Calculated properties

LiY2RuO6 (space group C2/m), P = 20 GPa
functional: HSE06
largest spin moment on one atom: 2.095 μB